Simulation summary

Q: What does HISS give for a missing O atom with added F near the Al₂O₃-on-As-terminated-In₀.₅Ga₀.₅As(001) interface (in amorphous Al₂O₃, 2.8 Å from interface 1, where the upper (001) face of In₀.₅Ga₀.₅As, terminated by As, meets Al₂O₃) (remark: one site in one model; shallow levels aren't counted)?
A: The stable charge state q for EF anywhere in the In₀.₅Ga₀.₅As band gap is 1 e.